Simulation summary

Crystal, System, Method, "q_Bader(W, reacting atom) at the TS [e]", "q_Bader(F, reacting atom) at the TS [e]"
(110) surface of tungsten carrying 0.9 F per nm² on the terrace, "etch step *WOF + *F → WOF2(g) (the W is an adatom, and takes F from the terrace), A = 1.13 nm² per surface cell", r2SCAN+rVV10, 1.25, -0.69